compound  symmetry  functional  result
C12H9CdCl2N3  P-1  hybrid DFT (HSE06)  calculated minimum vertical gap between the valence and conduction bands 3.43 eV; calculated E_gap with SO coupling 3.43 eV
Ti2Ni5Ir  Pbam  DFT (r2SCAN)  mean Bader charge on titanium atoms 1.50 e; mean Bader charge on nickel atoms -0.38 e; mean Bader charge on iridium atoms -1.11 e